First-principles data

crystal & space group & system & method & remark & theoretical energy separation between the highest filled and lowest empty states [eV] \\
\hline
rhombohedral RuLaBa$_{2}$O$_{6}$ & R$\bar{3}$, No. 148 & gallium on the ruthenium site, site fraction 1/4 & GGA-PBEsol & not the ground state & 0.000 \\